Crystal	Space group	Theory	Result
monoclinic Rb2SnMg2Te4	C2/m	DFT-HSE06	formation energy -0.9 eV per atom
Sr2RhGaN	P4/mmm	SevenNet-l3i5 (machine-learned potential)	B0 67 GPa